Calculated properties

According to r2SCAN, an O atom (bonded to 1 In and 2 Ga; 3.15 Å from the defect) at an O vacancy (charge +2; the missing O was bonded to 1 In, 1 Ga and 1 Zn; nearest metals Ga at 1.7 Å, Zn at 2.4 Å, In at 2.9 Å, Zn at 3.1 Å and In at 3.6 Å) in amorphous InGaZnO4 (cooled at 270 K/ps) (remark: not checked against measurements; a learned potential made the glass; the structure isn't a minimum in HSE06; without the cell's charged background, about 0.2 eV higher per unit of positive charge; with the core hole its sign may differ) has an O 1s binding energy shift without final-state effects, relative to the O average in the defect-free film of 0.12 eV and an initial-state O 1s core-level binding energy shift relative to the same atom in the defect-free structure of 0.35 eV.